First-principles data

At the DD-PBE0 on HSE06 geometries level, a substitutional Ag impurity at the Ga site in gallium nitride (charge +1, spin 3/2, about C3v symmetry, nucleus: Ga with 4 N at 1.93 to 1.96 Å, 3.24 Å from the atom with the most spin, mean of 3 alike) shows a ⁶⁹Ga quadrupole coupling constant of 11.5 MHz and a net spin within the atom's Voronoi cell of 0.000 electrons.